Calculated properties

HfCo6Zn5 [Cmmm] was studied in HSE06, where its N(E) within ~0.4 eV of EF equals 0.423 states/eV per atom.
Within PBEsol, a (1 0 0)-oriented Ni3Cu surface [Imm2] (7.4 Å film) is found to have a N(E) within ~0.2 eV of EF of 1.385 states/eV per atom, a near-EF spin polarization of -78.37 % and a maximum atom-resolved spin moment of 0.707 Bohr magnetons.